First-principles data

Formula & System & Method & Remark & Quadrupole coupling C_Q of ¹⁷O [MHz] & Field-gradient asymmetry η \\
\hline
low-density a-InGaZnO$_4$ (ρ = 5.24 g/cm³) & O atom (bonded to 2 In and 1 Ga; to 3 In and 1 Ga without the defect; 1.62 Å from the defect) at an O vacancy holding two H (charge +2; as one H on metal and a hydroxyl; the missing O was bonded to 2 Ga and 1 Zn; nearest metals Ga at 1.9 Å, Ga at 1.9 Å, Zn at 2.6 Å, In at 3.6 Å and Ga at 3.8 Å) & DFT-r2SCAN & such values missed their lab check; a learned potential made the glass & -2.17 & 0.75 \\
indium zinc oxide (amorphous, 1 In per 3 Zn) & O atom (bonded to 3 Zn at 1.89 to 1.93 Å), quenched, defect-free, sample ID 3 & DFT-r2SCAN & such values missed their lab check; a learned potential made the glass & 3.77 & 0.24 \\